At the DFT (PBEsol) level, the neutral Co vacancy (V_Co) in Co8NiB2Si4 in I-42m (30-atom cell) shows an average outward breathing displacement of the defect's nearest neighbours of -0.036 Å and a largest displacement of a host atom of 0.176 Å. According to HSE06 hybrid DFT, the (101) surface plane of In2AlTe4 in I-42m (17.0 Å film) has a D(E) averaged from about 0.2 eV below to about 0.2 eV above E_F of 0.251 states/eV per atom. According to HSE06 hybrid DFT, the neutral Pb vacancy (V_Pb) in a sheet of CaPb2Br6 (27-atom cell) has an electron affinity (EA) of 6.26 eV. According to r2SCAN meta-GGA, a (100) film of IrNi3B2 (about 11 Å thick ({111} on the underlying cubic axes), with Co for the outermost Ir) (remark: doubtful) has a work function Φ of 4.49 eV. At the r2SCAN meta-GGA level, the neutral Be vacancy (V_Be) in BeInAlSe4 in I-4 (56-atom cell) shows an average outward breathing displacement of the defect's nearest neighbours of -0.203 Å and a largest displacement of a host atom of 0.727 Å. At the r2SCAN meta-GGA level, the (101) surface of Lu2BiO2 in I4/mmm (10.9 Å film) (remark: doubtful) shows a D(E) averaged from about 0.2 eV below to about 0.2 eV above E_F of 0.081 states/eV per atom. At the mTASK level, the neutral Zr vacancy (V_Zr) in ordered MgZr0.5Ti0.5N2 in P2/m (48-atom cell) (remark: doubtful: the moment doesn't fit the electron count, so bands are partly filled on this k-mesh) shows a calculated largest E_g near the Fermi energy of 0.804 eV and a calculated HOMO-LUMO gap of 0.000 eV. According to r2SCAN meta-GGA, the (100) surface of LaIr2SnSb in P4/nmm (8.8 Å film) has a work function Φ of 4.03 eV. At the PET-MAD-S 1.6 (machine-learned potential) level, GaB3P4 in Amm2 shows a formation energy from the elements of -0.18 eV per atom. At the HSE06+D3(BJ) level, Pt3TeSe5 in R3 shows a D(E) averaged from about 0.2 eV below to about 0.2 eV above E_F of 0.118 states/eV per atom. At the PET-OMat-S (machine-learned potential) level, an Al dopant on a Cd site (Al_Cd) (site 3 of 6) in Cd6ZnSTe6 in P1 (1 in 12) shows a substitution energy of 0.33 eV. According to r2SCAN meta-GGA, Co substituting for Fe in Fe4Pd5 in I4/mmm (1 in 12) (remark: doubtful: the result may have an error that comes from the set-up or the analysis) has a substitution energy of -0.25 eV.